At the HSE06 ΔSCF on r2SCAN+rVV10 geometries level, a C atom (bonded to 2 H, and to O and Si of the surface) of intact adsorbed CH2 on α-quartz SiO2(0001) surface at a geminal hydroxyl coverage of 9.7 nm⁻² (at a coverage of 0.70/nm²) (remark: its lab check passed, but had no case like this; at best metastable, as a reacted form is lower) shows a core-level C 1s binding energy (from the vacuum level of the adsorbate-free surface, calibrated to one measured line) of 291.70 eV.
At the DFT-PBEsol level, layered hexagonal (held flat) AlN with Zn on 4.17% of the cation sites and Sn on 4.17% of the cation sites (stress-free, one quasi-random Al44Zn2Sn2N48 cell) (remark: not checked against measurements) shows a lattice constant a of 3.319 Å and a lattice constant c of 4.214 Å.
According to PBEsol on r2SCAN geometries, a recoiling O atom in InGaZnO4 (layered, Ga/Zn-ordered structure, axes b < a < c, bonded to 1 Ga and 3 In, 182-atom cell at 0 K, kicked along [1 -0.25 -0.31], 65° from pointing at a bonded neighbour, on a line that passes 0.7 Å from the O atom 4.5 Å ahead, one trajectory after a recoil of 13.1 eV) (remark: not checked against measurements; may depend on the k-points and the cell's size) has an energy stored in the relaxed damage of 4.97 eV.
According to PBEsol on HSE06 geometries, the chlorine–gallium complex (Cl(O)–Ga(Zr)) in baddeleyite (ZrO2) (charge +1, spin 1/2, on the O site with 3 Zr at a mean 2.09 Å, about C1 symmetry, nucleus: O with 2 Zr at 2.05 to 2.11 Å and 1 O at 2.26 Å, with the most spin) (remark: this charge is never the stable one) has an isotropic ¹⁷O hyperfine coupling a of -31.5 MHz, an axial ¹⁷O hyperfine coupling b (A∥ = a + 2b) of -78.3 MHz, a quadrupole coupling eQVzz/h of ¹⁷O of -8.34 MHz and a net spin on the atom (in its Voronoi cell) of 0.514 electrons.
According to r2SCAN+rVV10, polar orthorhombic (Pca21) Hf0.5Zr0.5O2 with Y on 6.25% of the cation sites and Ta on 6.25% of the cation sites ((001) film, equibiaxial strain +2%, one SQS realization (Hf14Zr14Y2Ta2O64), lowest unconstrained path found for polarization switching in 32 f.u.) (remark: not checked against measurements; the path passes a structure below both polar states; its saddle is one of uniform reversal) has a switching barrier of 10.7 meV per formula unit.
According to BEEF-vdW on rescaled rev-vdW-DF2 geometries, outward H diffusion at Pt(111) (2.1 H/nm², most stable site at 2.15–4.3 Å depth → most stable site at depth ≤ 2.15 Å) (remark: not checked against measurements; not the effective barrier, as the route passes a lower minimum that would trap the atom) has an energy of the saddle point relative to the starting site (without zero-point energy) of 0.04 eV.
According to rev-vdW-DF2, Al(C2H5)3 adsorbed on Al-terminated γ-TiAl(110) precovered with 6.6 C2H5 per nm² (cell cross-section 1.37 nm^2) (remark: the surface itself rearranges; an adsorbed state may be short-lived; may include a further rebuilding of the surface) has a Al-C bond length within the adsorbate of 1.98 Å and a C-C bond length within the adsorbate of 1.54 Å.
At the r2SCAN+rVV10 level, the Zr(0001)/w-Ga0.67Sc0.33N(0001)/Zr(0001) junction in short circuit (t = 8 cation layers, cation-ordered alloy (minority species in zigzag chains), Zr (hcp) strained to lattice-match the film, monodomain state) (remark: not checked against measurements) shows a lower principal strain of the electrode to fit the film (positive if tensile) of 2.1 % and a higher principal strain of the electrode to fit the film (positive if tensile) of 2.2 %.
According to RPBE on r2SCAN geometries, Zr-for-Ti substitution in amorphous TiSi (averaged over sites) (remark: not checked against measurements; a learned potential made the glass) has a substitution energy (against bulk Zr and bulk Ti) of -0.12 eV.
According to DD-PBE0 on HSE06 geometries, a sulfur-for-silicon substitution in zinc-blende SiGe (an ordered alloy, charge +1, spin 1/2, about Td symmetry, nucleus: Si with 4 Ge at 2.39 to 2.41 Å, 2.39 Å from the atom with the most spin, mean of 12 alike) has a net spin on the atom (in its Voronoi cell) of 0.010 electrons.
At the DFT-r2SCAN level, the magnesium interstitial in alpha-Ga2O3 (space group No. 167) (charge state +2) shows a distance from Mg to O (the 6 nearest O) of 2.00 Å, a stretching force constant between Mg and O (the 6 nearest O) of 4.4 eV/Å², a distance from Mg to Ga (the 2 nearest Ga) of 2.36 Å and a stretching force constant between Mg and Ga (the 2 nearest Ga) of 9.0 eV/Å².
At the transition-state theory on rev-vdW-DF2//r2SCAN+rVV10 level, the ligand transfer F* + SOCl2 → Cl* + SOFCl, which hands Cl to a top Mg atom (originally bonded to 5 F) on MgF2(110) (1.58 nm^2 surface supercell) (remark: r2SCAN+rVV10 missed its lab check on barriers; a lower path may exist; the products lie above the transition state) shows a log10 of the rate of crossing the barrier in s⁻¹ (from the gas at 1 Torr, per free site, 150 °C) of -1.9, a log10 of the rate of crossing the barrier in s⁻¹ (from the gas at 1 Torr, per free site, 250 °C) of -1.4, a log10 of the rate of crossing the barrier in s⁻¹ (from the gas at 1 Torr, per free site, 350 °C) of -1.0, a log10 of the rate constant of crossing the barrier in s⁻¹ (from the adsorbed state, 150 °C) of 0.2, a log10 of the rate constant of crossing the barrier in s⁻¹ (from the adsorbed state, 250 °C) of 2.6 and a log10 of the rate constant of crossing the barrier in s⁻¹ (from the adsorbed state, 350 °C) of 4.3.
According to PBEsol on HSE06 geometries, N on C's site next to a vacancy of Si in 3C-SiC (space group F-43m) (3C polytype, charge -1, spin 1, about C3v symmetry, nucleus: Si with 4 C at 1.83 to 1.91 Å, 1.83 Å from the atom with the most spin, mean of 6 alike) (remark: the isotropic part lacks core polarization) has an isotropic ²⁹Si hyperfine coupling a of 8.06 MHz and an axial ²⁹Si hyperfine coupling b (A∥ = a + 2b) of -0.42 MHz.
At the DFT-r2SCAN level, Mn(i) migration in Ti2AlN (space group No. 194) (remark: not checked against measurements) shows a migration barrier (within the (001) plane) of 0.19 eV and a solution energy at the highest saddle (against bulk Mn) of 2.63 eV.
According to DFT-PBEsol, perovskite-type BaTiO3 in which cerium replaces 1 of the titanium atoms in 8 formula units (R3m, stress-free, axes apc ≤ bpc ≤ cpc) (remark: not checked against measurements; includes local shifts around the defects) has a mean polar displacement of Ti along a of 0.133 Å, a mean polar displacement of Ti along b of 0.133 Å and a mean polar displacement of Ti along c of 0.133 Å.
At the DFT-r2SCAN level, polar orthorhombic (Pca21) ZrO2 with Nd on 6.25% of the cation sites and compensating vacancies on 1.56% of the O sites ((001) film at 0% biaxial strain, one quasi-random Zr30Nd2O63 cell, lowest unconstrained path found for polarization reversal in 32 formula units) (remark: not checked against measurements) shows a switching barrier of 22.1 meV per formula unit.
According to rev-vdW-DF2, solid Ni(C12H28NP2Se)2 (C12H28NP2Se has SMILES CC(C)P(N=P([Se-])(C(C)C)C(C)C)C(C)C) (molecular crystal, sp. gr. P21/c, Z(primitive) = 2) (remark: this method missed its lab check on differences between like compounds; melting and decomposition are ignored; this method overstates metal-organics' vapor pressures, on average over tenfold; this functional's sublimation energies depend on the pseudopotentials) has a log10 of the vapor pressure in Pa (275 °C) of 0.9.
At the DFT-PBEsol level, Ti48W12N40 as a non-crystalline solid (liquid-quenched) (remark: a learned potential made the glass) shows a density of states at the Fermi level of 0.51 states/(eV atom).
At the r2SCAN+rVV10 level, Hf0.5Zr0.5O2 + 12.5 at.% Ho (cation basis), orthorhombic Pbca, antipolar, with 3.12% of O sites empty to balance the dopant charge (relaxed lattice parameters and positions (zero stress), one Hf14Zr14Ho4O62 SQS, no configurational averaging) (remark: not checked against measurements) shows a shortest edge of the pseudocubic cell of 5.061 Å, a middle edge of the pseudocubic cell of 5.125 Å and a longest edge of the pseudocubic cell of 5.258 Å.
According to r2SCAN molecular dynamics, the recoil ejection of As from the surface of pristine (110) facet of GaAs (single trajectory, 10.06 eV given to the As on top of the slab (3 As-Ga bonds to the surface), directed 50° off the outward normal along a random unobstructed azimuth, 1.35 nm² lateral cell, 0 K) has a gain in potential energy (at 139.68 fs) of 5.55 eV and a gain in potential energy (at 175.7 fs) of 5.94 eV.
According to r2SCAN+rVV10, the ligand transfer F* + SiCl4 → Cl* + SiFCl3, which hands Cl to a top Al atom (originally bonded to 3 O and 3 F; already with 2 Cl in place of as many F) on surface-fluorinated α-Al2O3(0001), 15.3 F nm⁻² (1.37 nm^2 surface supercell) (remark: this method missed its lab check on barriers; a higher saddle may lie on the way; a lower path may exist; a surface atom is also pulled from its site) has an activation barrier (from the adsorbed state) of 2.76 eV, a transition-state energy (relative to the separated reactants) of 2.41 eV, a reverse barrier (from the adsorbed products) of 1.11 eV and an overall barrier (largest rise from any state to a later one, desorption included) of 2.76 eV.
At the r2SCAN on r2SCAN+rVV10 geometries level, one CO2 molecule in GeSe2 with an amorphous structure (guest in the most stable position of one cell, its centre 3.47 Å from the nearest atom of the empty glass, nearest guest–host pair O–Se at 3.31 Å) (remark: not checked against measurements; a learned potential made the glass) shows a solution energy (from the free gas, negative if bound) of -0.21 eV.
At the rev-vdW-DF2 on r2SCAN+rVV10 geometries level, the reaction Si-O + H2 → Si-H + H-O of one molecule with one Si-O bond in La2Si2O7 with an amorphous structure (single typical site, bond length 1.63 Å, target Si coordination: 4 O, leaving O coordination: 1 Si and 2 La, angles to the bond at O: 103°, 134°) (remark: barely checked against measurements; a learned potential made the glass; other bonds change too; probably about 0.2 eV too low, to judge by coupled cluster on molecules; the search is unsure in glasses with a metal; the highest of 2 saddles) shows a transition-state energy (relative to the free gas and the empty glass) of 2.53 eV.
At the harmonic transition-state theory on RPBE//rev-vdW-DF2 level, the reaction Al(CH3)3* → Al(CH3)2* + CH3* on Al/Ni-terminated NiAl(110) precovered with 2.4 dmap per nm² (1.64 nm² cell, dmap: 1-dimethylamino-2-propoxide) (remark: the layer has a lower arrangement that the search missed; the saddle has no imaginary mode on a rigid slab; any barrier to entering the layer is left out) shows a log10 of the reaction probability per collision from the gas (300 °C, if the layer doesn't block it) of -18.5.